crystal & functional & remark & enthalpy of reaction at 298 K [kJ/mol] \\
\hline
abstraction reaction CoH(PF$_3$)$_4$ + H → Co(PF$_3$)$_4$ + H$_2$ in the gas phase & PBE0-D3(BJ)//ωB97X-D3(BJ) & the same calculation in ωB97M-V missed its lab check on transition metals' reaction enthalpies & -142.5 \\
insertion ScBr$_3$(g) + GeH$_2$(g) → Sc(GeH$_2$Br)Br$_2$(g) & PW6B95-D3(BJ)//ωB97X-D3(BJ) & the same calculation in ωB97M-V missed its lab check on transition metals' reaction enthalpies; the bond is only partly broken in the product & -148.8 \\
homogeneous gas-phase protolytic reaction between Ta(CH$_3$O)$_4$(NH$_2$) and NH$_3$ producing Ta(CH$_3$O)$_3$(NH$_2$)$_2$ and CH$_3$OH & PBE0-D3(BJ)//ωB97X-D3(BJ) & the same calculation in ωB97M-V missed its lab check on transition metals' reaction enthalpies & 48.0 \\
homogeneous gas reaction in which MoF$_6$ and GeH$_4$ swap ligands to yield MoHF$_5$ and GeH$_3$F & r2SCAN-D4//ωB97X-D3(BJ) & not checked against measurements & 87.5 \\